{"formula": "C₆H₁₂O", "sg": "Pc", "xc": "r2SCAN+rVV10", "average net Bader charge per C atom [e]": 0.10, "average net Bader charge per H atom [e]": 0.05, "average net Bader charge per O atom [e]": -1.20}